β-phase ZrF4(100) with a single added ZrF4 unit, reaction Zr* + 4 F* + 3 Hhfac(g) → ZrF(hfac)3(g) + 3 HF(g) at the added Zr atom (originally bonded to 6 F), in-plane supercell area: 1.54 nm2; HSE06-D3(BJ)//r²SCAN+rVV10 (remark: r2SCAN+rVV10 missed its lab check on which materials etch); overall reaction energy per atom removed 1.26 eV
α-AlF3(01-12) with a single AlF3 ad-unit, reaction Al* + 3 F* + 3 HNMe2(g) → Al(NMe2)3(g) + 3 HF(g) at the added Al atom (originally bonded to 5 F), in-plane supercell area: 1.92 nm2; r²SCAN+rVV10 (remark: this method missed its lab check on which materials etch); overall reaction energy per atom removed 6.69 eV